Computed values

[r2SCAN] Ba3MgAg2 [P4/mmm]: formation energy from the elements = -0.16 eV atom⁻¹